Ge<sub>3</sub>PtSc<sub>3</sub> (#12) | r2SCAN | heat of formation: -1.0 eV per atom
Np<sub>2</sub>O<sub>10</sub>Y<sub>3</sub> (#12) | r2SCAN | heat of formation: -3.6 eV per atom
elpasolite Cl<sub>6</sub>Cs<sub>2</sub>KTb | r2SCAN+rVV10 | heat of formation: -2.5 eV per atom
Ag<sub>3</sub>F<sub>8</sub>Sb (#21) | r2SCAN+rVV10 | heat of formation: -1.8 eV per atom
NbRh<sub>2</sub>Ti<sub>3</sub> (#123) | r2SCAN | heat of formation: -0.6 eV per atom
strontium digallide (#74) | r2SCAN | heat of formation: -0.6 eV per atom
Pt<sub>2</sub>Sc<sub>3</sub>Zn (#164) | r2SCAN | heat of formation: -1.0 eV per atom
CdKO<sub>2</sub>Rb (#107) | r2SCAN | heat of formation: -1.2 eV per atom
NiRh<sub>2</sub>S<sub>4</sub> (#74) | r2SCAN | heat of formation: -0.5 eV per atom
Fe<sub>2</sub>Sb (#129) | r2SCAN | heat of formation: 0.0 eV per atom
vanadium disilicide (#70) | r2SCAN | heat of formation: -0.4 eV per atom [experimental value: VSi2 (hexagonal, P6222): formation enthalpy = -125.6 kJ/mol]
GePt<sub>2</sub>Zr<sub>2</sub> (#127) | r2SCAN | heat of formation: -0.9 eV per atom
Ba<sub>2</sub>O<sub>2</sub>Sb<sub>3</sub>Sr<sub>4</sub> (#139) | r2SCAN+rVV10 | heat of formation: -1.9 eV per atom
BaZn5 (P6/mmm) | r2SCAN | heat of formation: -0.2 eV per atom
Cu2PdGe (Fmmm) | r2SCAN | heat of formation: -0.1 eV per atom
Pt<sub>7</sub>Rh<sub>4</sub>W (#2) | r2SCAN | heat of formation: -0.1 eV per atom
MgIn2Sn5 (Imm2) | r2SCAN | heat of formation: 0.1 eV per atom
AlO<sub>3</sub>Rh (#194) | r2SCAN | heat of formation: -2.1 eV per atom
FeLa<sub>6</sub>Ni<sub>2</sub> (#14) | r2SCAN | heat of formation: 0.0 eV per atom
CrHg<sub>2</sub>Se<sub>6</sub>Ta<sub>2</sub> (#12) | r2SCAN+rVV10 | heat of formation: -0.6 eV per atom
Tl5Se2I (I4/mcm) | r2SCAN+rVV10 | heat of formation: -0.5 eV per atom [experimental value: formation enthalpy = -345.3 kJ/mol (298 K, EMF)]
FeO<sub>6</sub>V<sub>2</sub> (#102) | r2SCAN+U | heat of formation: -2.1 eV per atom [experimental value: FeO6V2 (phase not stated): formation enthalpy = -1899 kJ/mol (298 K)]
AgNi<sub>4</sub>Sc<sub>5</sub> (#123) | r2SCAN | heat of formation: -0.4 eV per atom
Ba<sub>2</sub>CaO<sub>12</sub>Os<sub>3</sub> (#5) | r2SCAN | heat of formation: -1.9 eV per atom